DFT results

| Formula | Space group | Case | Theory | Remark | Formation energy per atom [eV atom⁻¹] |
|---|---|---|---|---|---|
| FePdNi2 | P4/mmm | - | MACE-MPA-0 (machine-learned potential) | - | -0.05 |
| Ti2MoWCN | No. 25 | 2 + 2 superlattice | r²SCAN | - | -0.65 |
| LiBiO3 | R-3c | - | PBE | - | -1.18 |
| PbSnSSe | No. 160 | - | r²SCAN | - | -0.55 |
| Cu2PdSn | Pmn21 | - | LDA | doubtful: it includes the strain energy of another functional's geometry | -0.22 |
| Al2B2N2AsP | No. 187 | 3 + 3 superlattice | PET-OMat-S+D3(BJ) (machine-learned potential) | - | -0.31 |
| GeBiSbS4 | - | freestanding sheet | LDA | doubtful: it includes the strain energy of another functional's geometry | -0.30 |
| ordered Hg0.5Zn0.5Se0.5Te0.5 | No. 156 | - | SevenNet-0 (machine-learned potential) | - | -0.38 |